First-principles data

Within r²SCAN, an O atom (bonded to 3 Ga; 1.65 Å from the defect) at interstitial H (charge -1; as a hydroxyl; nearest metals Ga at 2.3 Å, Ga at 2.5 Å, Ga at 2.6 Å, Zn at 2.7 Å and Ga at 2.9 Å) in amorphous Ga-Zn oxide (Ga:Zn = 5:1) (remark: such values missed their lab check; a learned potential made the glass; metals trap two of the electrons) is found to have a ¹⁷O quadrupolar coupling constant C_Q of 4.00 MHz and a η$_Q$ of 0.56.
Within HSE06 on r2SCAN geometries, an O atom (bonded to 3 In and 1 Ga; to 2 In, 1 Ga and 1 Zn without the defect; 3.73 Å from the defect) at interstitial H (charge -1; as a hydroxyl; nearest metals Ga at 2.5 Å, In at 2.6 Å, In at 2.7 Å, In at 3.0 Å and In at 3.2 Å) in amorphous In-Ga-Zn oxide (In:Ga:Zn = 2:3:1) (remark: such values missed their lab check; a learned potential made the glass; it may ionize in a larger cell; metals trap two of the electrons, and in HSE06 such forms are almost never as stable as charge +1) is found to have a ¹⁷O quadrupolar coupling constant C_Q of 3.14 MHz.
Within HSE06 on r2SCAN geometries, an O atom (bonded to 4 Ga; 2.34 Å from the defect) at an O vacancy (charge 0; the missing O was bonded to 3 Ga; nearest metals Ga at 1.4 Å, Ga at 1.7 Å, Ga at 2.5 Å, Ga at 3.3 Å and Ga at 3.4 Å) in Ga$_2$O$_3$ in the amorphous state (remark: such values missed their lab check; a learned potential made the glass) is found to have a ¹⁷O quadrupolar coupling constant C_Q of 2.65 MHz.
An O atom (bonded to 2 Ga and 2 Zn at 1.88 to 2.13 Å) (the lower in coupling of 2 such) in non-crystalline Ga-Zn oxide of metal composition Ga:Zn = 2:1 (quenched structure 3, no defects) was studied in r2SCAN with semicore states (remark: such values missed their lab check; a learned potential made the glass), where its ¹⁷O quadrupolar coupling constant C_Q equals -2.62 MHz.
An O atom (bonded to 3 In; 2.61 Å from the defect) at interstitial H (charge +1; as a hydroxyl; nearest metals In at 2.4 Å, In at 2.6 Å, Zn at 2.8 Å, In at 2.8 Å and In at 2.8 Å) in non-crystalline In-Zn oxide of metal composition In:Zn = 5:1 was studied in LAK on r2SCAN geometries (remark: such values missed their lab check; a learned potential made the glass), where its ¹⁷O quadrupolar coupling constant C_Q equals 4.40 MHz.
An O atom (bonded to 1 In, 1 Ga and 2 Zn; 2.67 Å from the defect) at interstitial H (charge -1; as H on metal; nearest metals Zn at 1.6 Å, Zn at 1.9 Å, Ga at 2.5 Å, Zn at 2.6 Å and Ga at 3.0 Å) in a-In–Ga–Zn–O with cation ratio In:Ga:Zn = 1:1:2 was studied in r²SCAN (remark: such values missed their lab check; a learned potential made the glass; usually not the lowest form at this charge; the sign means little, as η is near 1), where its ¹⁷O quadrupolar coupling constant C_Q equals -3.28 MHz and its η$_Q$ equals 0.93.
An O atom (bonded to 3 In and 1 Zn; 3.29 Å from the defect) at an O vacancy holding two H (charge +2; as one H on metal and a hydroxyl; the missing O was bonded to 4 In; nearest metals In at 1.9 Å, In at 2.0 Å, In at 2.4 Å, In at 2.6 Å and In at 3.3 Å) in non-crystalline In-Zn oxide of metal composition In:Zn = 2:1 was studied in r²SCAN (remark: such values missed their lab check; a learned potential made the glass; includes a lasting rearrangement of the glass), where its ¹⁷O quadrupolar coupling constant C_Q equals 2.98 MHz and its η$_Q$ equals 0.56.
Within r2SCAN with semicore states, an O atom (bonded to 1 In and 2 Ga at 1.85 to 2.16 Å) (the lower in coupling of 2 such) in non-crystalline In-Ga oxide of metal composition In:Ga = 1:2 (quenched structure 6, no defects) (remark: such values missed their lab check; a learned potential made the glass) is found to have a ¹⁷O quadrupolar coupling constant C_Q of 3.23 MHz.
Within HSE06 on r2SCAN geometries, an O atom (bonded to 2 Ga and 1 Zn; 2.57 Å from the defect) at an O vacancy with one H 2.2 Å away (charge -1; as H on metal; the missing O was bonded to 2 Ga and 2 Zn; the metals nearest to the vacant site are Ga at 1.4 Å, Ga at 1.6 Å, Zn at 2.1 Å, Zn at 2.6 Å and Zn at 2.7 Å) in non-crystalline Ga-Zn oxide of metal composition Ga:Zn = 1:1 (remark: such values missed their lab check; a learned potential made the glass; metals trap two of the electrons) is found to have a ¹⁷O quadrupolar coupling constant C_Q of 5.06 MHz.
Within LAK on r2SCAN geometries, an O atom (bonded to 4 In; 2.52 Å from the defect) at an O vacancy holding one H (charge -1; as H on metal; the missing O was bonded to 4 In; nearest metals In at 1.9 Å, In at 2.2 Å, In at 2.4 Å, In at 2.4 Å and In at 3.4 Å) in amorphous In2O3 (remark: such values missed their lab check; a learned potential made the glass; it may ionize in a larger cell; metals trap two of the electrons, and in HSE06 such forms are almost never as stable as charge +1; includes a lasting rearrangement of the glass) is found to have a ¹⁷O quadrupolar coupling constant C_Q of 2.13 MHz.
Within HSE06 on r2SCAN geometries, an O atom (bonded to 2 In and 1 Ga; 2.57 Å from the defect) at interstitial H (charge -1; as H on metal; nearest metals In at 1.9 Å, In at 2.0 Å, Zn at 2.5 Å, In at 3.0 Å and In at 3.6 Å) in a-In–Ga–Zn–O with cation ratio In:Ga:Zn = 10:1:1 (remark: such values missed their lab check; a learned potential made the glass; usually not the lowest form at this charge) is found to have a ¹⁷O quadrupolar coupling constant C_Q of 4.93 MHz.
Within HSE06 on r2SCAN geometries, an O atom (bonded to 1 In and 3 Zn; 3.56 Å from the defect) at an O vacancy (charge 0; the missing O was bonded to 2 In and 2 Zn; nearest metals In at 1.7 Å, Zn at 2.1 Å, Zn at 2.4 Å, In at 2.6 Å and Zn at 3.2 Å) in amorphous In-Zn oxide (In:Zn = 1:2) (remark: such values missed their lab check; a learned potential made the glass; it may ionize in a larger cell) is found to have a ¹⁷O quadrupolar coupling constant C_Q of -2.26 MHz.